Calculated properties

crystal, space group, method, result
CrP₂, Pnnm, r²SCAN+rVV10, mean atomic volume 15 Å^3/atom
CsKAs₂O₆, P2₁, DFT (r2SCAN), ΔE_f -1.7 eV atom⁻¹